| Compound | Space group | Theory | Result |
|---|---|---|---|
| Hf15SiO32 | P-4m2, no. 115 | r2SCAN+rVV10 | K0 216 GPa |
| Sr2In7 | P-3m1, no. 164 | r2SCAN | magnetic moment per atom 0.00 μB/atom |
| MgZnTe2 | P-4m2, no. 115 | r2SCAN+rVV10 | calculated Eg 2.11 eV |
| Y5Ge3 | P6_3/mcm, no. 193 | r2SCAN | magnetic moment per atom 0.00 μB/atom |